First-principles data

GaZn2Y3 (space group C2/m) was studied in DFT-PBEsol, where its mean density of states in a window of roughly ±0.4 eV centred on EF equals 0.792 states/eV per atom. AlGa3TiO8 (space group Cm) (at 5 GPa) was studied in OFR2, where its calculated minimum vertical band gap equals 2.792 eV. Within DFT-HSE06, HfSr2O4 (space group Pbam) (+3% isotropic strain within the (001) plane) is found to have a unit-cell parameter a of 6.215 angstrom, a unit cell dimension b of 10.58 angstrom, a unit-cell edge length c of 3.309 angstrom, a mass density of 6.377 g/cm3, a mean nearest-neighbour (NN) spacing of 2.230 angstrom and a shortest O–X distance (X in the first shell) of 2.089 angstrom. Within DFT-r2SCAN, LaCu2Zn2 (space group I4/mmm) (+2% biaxial strain in the (110) plane) is found to have a volume of 18 Å³/atom. Within DFT-r2SCAN, Al3As2Sb (space group P3m1) is found to have a minimum optical phonon frequency ω_min at the Γ point (imaginary modes negative) of 57.38 cm-1, an orientation-averaged phonon thermal conductivity at room temperature of 47.35 W m⁻¹ K⁻¹, a κL (⊥ c, 300 K) of 53.65 W m⁻¹ K⁻¹, a κL,c(300 K) of 34.74 W m⁻¹ K⁻¹ and a direction-averaged lattice contribution to the thermal conductivity at room temperature with every element isotopically pure of 48.19 W m⁻¹ K⁻¹. Within r2SCAN+rVV10, WNbSe4 (space group Cm) (in the NbWTe4 lattice) is found to have a mean nearest-neighbour (NN) spacing of 2.574 angstrom and a mean bond length between the Se site and its 3 nearest neighbours of 2.635 angstrom. Within DFT-r2SCAN, GaAlLu6N2 (space group Fm-3m) is found to have a mean density of states in a window of roughly ±0.2 eV centred on EF of 0.366 states/eV per atom. Within DFT-PBEsol, Al6P2AsSb3 (space group P3m1) (+3% isotropic strain within the (11-20) plane) (remark: without LO-TO splitting) is found to have a highest optical phonon frequency at Γ of 395 cm-1.